Calculated properties

A B interstitial in ZrSi2 (zirconium disilicide) (Cmcm) (lowest-energy site, kick-out configuration with B on the Si site, B coordinated by 3 Si, host Si displaced from lattice sites) was studied in r2SCAN, where its d_min(B-Si) equals 2.04 angstrom and its off-center displacement of B from the vacancy at the nearest ideal Si site equals 0.32 angstrom.
B_i diffusion in Mo3Si (trimolybdenum silicide) (Pm-3n) (at the highest-energy saddle point for 3D diffusion, B coordinated by 1 Si and 4 Mo) was studied in r2SCAN, where its d_min(B-Si) equals 1.95 angstrom, its d_min(B-Mo) equals 1.97 angstrom, its distance from B to the nearest ideal Mo lattice site equals 1.52 angstrom and its jump length of B equals 1.27 angstrom.